Calculations on Ti8O13 (space group R-3) with r²SCANh yield a computed direct gap Eg^dir of 0.79 eV, a mass density of 4.11 g/cm³ and a ΔE vs. competing phases of 61 meV per atom.
With hybrid DFT (HSE06), we obtain for IrLa6O12 (space group R-3) a computed direct gap Eg^dir of 2.29 eV.